DFT results

When ordered ZnSe0.5Te0.5 in R3m, no. 160 (under uniaxial strain of +1% in the [0001] direction) is calculated with PBEsol, the mean strain normal to the load axis is -0.245 %.
When HfMoN2 in P-3m1, no. 164 is calculated with PET-OMat-S (machine-learned potential) (remark: without LO-TO splitting), the ω_max(Γ) is 510 cm-1.
When a two-dimensional (2D) nanosheet of MoTe2 is calculated with revPBE, the calculated Eg (direct) is 0.972 eV.
We ran MACE-MPA-0 (machine-learned potential) on Zr2HfSiO8 in Cmmm and found that its arithmetic mean of the Voigt and Reuss shear moduli is 95.07 GPa and its E_VRH is 246.1 GPa.
We ran PBEsol on InCuGa2O4 in P-6m2, no. 187 (+1.6% biaxial strain parallel to (10-10), zero out-of-plane strain) and found that its average nearest-neighbor distance is 1.990 Å, its shortest O nearest-neighbour distance is 1.866 Å and its distance from oxygen to the furthest atom in its first coordination sphere is 2.308 Å.
We ran HSE06 on Ge4N4SO in Cm, no. 8 and found that its calculated band gap Eg is 3.73 eV.
We ran PBE on CuAu-ordered CuInS2 and found that its wavenumber of the lowest-lying optical phonon at the Brillouin zone centre (negative if imaginary) is 63.92 cm-1.
We ran PBE on HfSnSi2O8 in I-4m2 (remark: doubtful) and found that its directionally averaged hole effective mass (harmonic mean) is 2.349 m0.